Calculated properties

Si on In's site next to a vacancy of P in zinc-blende InP (space group F-43m) (charge 0, Cs symmetry) was studied in PBEsol at r2SCAN's lattice, where its mean distance from Si to 3 P neighbours (for the defect's Si, 64-site cell, one k-point) equals 2.376 Å. An In atom (with a share of the trapped electrons; neighbours O at 2.10, 2.21, 2.34 and 2.41 Å; nearest metal In at 2.98 Å; 2.09 Å from the defect) at an O vacancy with one H 4.1 Å away (charge -1; as H on metal; the missing O was bonded to 2 Ga and 1 Zn; the metals nearest to the vacant site are In at 2.0 Å, In at 2.1 Å, In at 2.4 Å, Ga at 2.8 Å and Ga at 3.5 Å) in amorphous form of InGaZnO4 was studied in LAK ΔSCF on r2SCAN geometries (remark: not checked against measurements; a learned potential made the glass; it may ionize in a larger cell; metals trap two of the electrons, and in HSE06 such forms are almost never as stable as charge +1; without the cell's charged background, about 0.2 eV higher per unit of positive charge), where its core-level In 3d binding-energy shift (relative to its element's mean in the defect-free film) equals -0.88 eV. Within r2SCAN ΔSCF on r2SCAN+rVV10 geometries, a surface Hf atom (bonded to 6 O, and to N of the adsorbate; 1.8 Å below the adsorbate-free surface's top heavy atom; one of 2 alike) beside the adsorbed product of the step O-H* + Sb(NMe2)3 → O-Sb(NMe2)2* + HNMe2 on hydroxylated monoclinic HfO2(-111) surface (2.3 terminal OH/nm², 2.3 bridging OH/nm²) (coverage 0.76 per nm²) (remark: its lab check passed, but had no case like this; the product may have lower forms; less sure for a transition metal in a compound) is found to have an initial-state part of the Hf 4f7/2 shift (relative to the substrate's own line) of -0.01 eV. Within HSE06 ΔSCF on r2SCAN+rVV10 geometries, a C atom (in a molecule with no bond to the surface; bonded to O and 2 C; one of 2 alike) of intact adsorbed acetylacetone (enol) on OH-terminated amorphous SiO2 (4.1 OH nm⁻²) (coverage 0.69 per nm²) (remark: not checked against measurements; one small patch, and a learned potential made the glass; the surface is metastable, as it has a lower form) is found to have a core-level C 1s binding-energy shift (relative to C bonded to O and 2 C in gaseous Hacac, C-O 1.25 Å, C-C 1.43 to 1.50 Å) of 0.11 eV. Within RPBE, an individual niobium atom adsorbed on TiN(111) with a full fluorine adlayer continuing the nitrogen sublattice (including any reaction with the surface) (remark: the same calculation in r2SCAN+rVV10 missed its lab check; it reacts with the surface, and a lower structure may well be missing; an idealized termination) is found to have a binding energy against the free atom (positive if bound) of 2.57 eV. Within DFT (r2SCAN), the complex formed by a substitutional Ti impurity at the Zr site and a substitutional Sr impurity at the Zr site (Ti_Zr–Sr_Zr) in m-zirconia (charge -2) (remark: such values missed their lab check) is found to have an initial-state O 1s binding-energy shift from the perfect crystal (one atom 0.9 Å from the defect's centre) of -0.21 eV, an initial-state O 1s binding-energy shift from the perfect crystal (one atom 2.2 Å from the defect's centre) of -0.06 eV, an initial-state O 1s binding-energy shift from the perfect crystal (one atom 2.4 Å from the defect's centre) of 0.02 eV, an initial-state O 1s binding-energy shift from the perfect crystal (one atom 2.6 Å from the defect's centre) of -0.65 eV, an initial-state O 1s binding-energy shift from the perfect crystal (one atom 3.1 Å from the defect's centre, the lower in value of 2 sorts there) of -0.54 eV and an initial-state O 1s binding-energy shift from the perfect crystal (one atom 3.1 Å from the defect's centre, the higher in value of 2 sorts there) of -0.34 eV. Within hybrid DFT (HSE06), interstitial Cr (Cr_i) in PZT 50/50 (Pb2ZrTiO6) (space group R3m) (remark: a lower state may be missing; a further charge may be stable; this method missed its lab check) is found to have a lowest stable charge of 0.00 e. the N-decorated O vacancy close to the interface of Al2O3 on Si(001) (0.2 Å into the amorphous Al2O3 from interface 1, the upper (001) face of Si against Al2O3) was studied in hybrid DFT (HSE06) (remark: one site in one model; not checked against measurements), where its binding energy (positive if bound) relative to a free N atom (charge 0 before and after) equals 5.87 eV, its binding energy (positive if bound) relative to a free N atom (Fermi level at the VBM of Si) equals 5.87 eV, its binding energy (positive if bound) relative to a free N atom (Fermi level at mid-gap of Si) equals 6.28 eV and its binding energy (positive if bound) relative to a free N atom (Fermi level at the CBM of Si) equals 6.84 eV. Within DFT (r2SCAN), titanium aluminum nitride (Ti2AlN) (space group P6_3/mmc) (MAX-phase structure, in tension along [2-1-10], other stresses relaxed) (remark: past the first instability in r2SCAN) is found to have a transverse strain (perpendicular to the load and to [0001], at 20% tensile strain) of -2.8 %, a transverse strain (perpendicular to the load and to [0001], at 22.5% tensile strain) of -3.2 %, a transverse strain (perpendicular to the load and to [0001], at 25% tensile strain) of -3.9 % and a transverse strain (perpendicular to the load and to [0001], at 26.2% tensile strain) of -4.4 %. Within RPBE//rev-vdW-DF2, the formation of Mo(NH2)(PF3)5* and H* from Mo(NH3)(PF3)5* on the Mo/N-terminated β-Mo2N(001) slab (remark: this method puts whole depositions too far uphill) is found to have a reaction energy (each species adsorbed separately) of -0.34 eV. Within harmonic transition-state theory on RPBE//rev-vdW-DF2, Ir(CH2CHCH2)3* dissociation to Ir(CH2CHCH2)2(CH2CHCH)* + H* on CH2CHCH2/Ir(211) with 2.2 CH2CHCH2 species/nm² (1.82 nm² cell) (remark: may be too fast, as any rise to the separated fragments isn't counted) is found to have a log10 of the reaction probability per collision from the gas (300 °C, if the layer doesn't block it) of -17.7. the gas-phase protolysis Ta(NH2)I4 + NH3 → Ta(NH2)2I3 + HI was studied in CCSD(T)//ωB97X-D3(BJ) (remark: the same calculation in ωB97M-V missed its lab check on activation energies; its basis overbinds saddles with such heavy atoms, so the barrier is probably too low), where its transition-state enthalpy at 298 K (relative to the separated reactants, singlet path, step 1 of 2) equals 9.8 kJ/mol. An O atom (bonded to 1 Ga and 3 Zn; to 1 Ga and 2 Zn without the defect; 3.11 Å from the defect) at interstitial H (charge -1; as a hydroxyl; nearest metals Zn at 2.3 Å, Zn at 2.4 Å, Zn at 2.6 Å, Ga at 2.6 Å and Zn at 2.6 Å) in amorphous ternary oxide containing gallium and zinc in a mole ratio of 1 to 5 was studied in DFT (r2SCAN) (remark: not checked against measurements; a learned potential made the glass; metals trap two of the electrons, and in HSE06 such forms are almost never as stable as charge +1; includes a lasting rearrangement of the glass; without the cell's charged background, about 0.2 eV higher per unit of positive charge; with the core hole its sign may differ), where its initial-state O 1s binding-energy shift (relative to its element's mean in the defect-free film) equals 0.28 eV and its initial-state O 1s binding-energy shift (relative to the same atom without the defect) equals 0.46 eV. A surface Cu atom (bonded to 11 Cu, and to Al of the adsorbate; 2.0 Å below the adsorbate-free surface's top heavy atom; one of 3 alike) beside the adsorbed product of the step AlMe* → Al* + Me* (earlier: AlMe3 monomer dissociates at its bond to Me, then the fragment gives Me to the face) on adsorbate-free Cu(111) (coverage 1.14 per nm²) was studied in PBEsol ΔSCF on r2SCAN+rVV10 geometries (remark: its lab check passed, but had no case like this; the product may have lower forms), where its core-level Cu 2p3/2 binding energy (from the Fermi level, calibrated to one measured line) equals 932.91 eV and its core-level Cu 2p3/2 binding-energy shift (relative to the substrate's own line) equals 0.10 eV. Within r2SCAN with semicore states, an In atom (bonded to 6 O at 2.14 to 2.27 Å) in amorphous form of In2O3 (defect-free, quenched sample 7) (remark: such values missed their lab check, which had only other elements; a learned potential made the glass) is found to have a quadrupole coupling C_Q of ¹¹⁵In of 137 MHz. An O atom (bonded to 2 Ga and 1 Zn; 3.20 Å from the defect) at an O vacancy holding one H (charge -1; as H on metal; the missing O was bonded to 1 In, 1 Ga and 1 Zn; nearest metals Ga at 1.7 Å, In at 2.0 Å, Zn at 2.2 Å, Ga at 3.2 Å and Ga at 3.7 Å) in In-Ga-Zn oxide (amorphous, 1:4:1 metal atomic ratio) was studied in DFT (r2SCAN) (remark: not checked against measurements; a learned potential made the glass; metals trap two of the electrons, and in HSE06 such forms are almost never as stable as charge +1; without the cell's charged background, about 0.2 eV higher per unit of positive charge; with the core hole its sign may differ), where its initial-state O 1s binding-energy shift (relative to its element's mean in the defect-free film) equals -0.12 eV and its initial-state O 1s binding-energy shift (relative to the same atom without the defect) equals 0.18 eV.